{"compound": "WRuCu", "space_group": "I4mm", "method": "AM05", "average volume per atom [Å³ per atom]": 13.5}
{"compound": "Y2Pt3PdCd2", "space_group": "P3m1", "method": "r²SCAN+SOC", "calculated band-gap energy [eV]": 0.00}
{"compound": "Ti6C3N2", "space_group": "C2/m", "method": "WC", "remark": "doubtful: it includes the strain energy of another functional's geometry", "enthalpy of formation [eV per atom]": -1.36}
{"compound": "Co4PdSi5", "space_group": "P4/m", "method": "r2SCAN meta-GGA", "total magnetic moment per atom [Bohr magnetons per atom]": 0.20}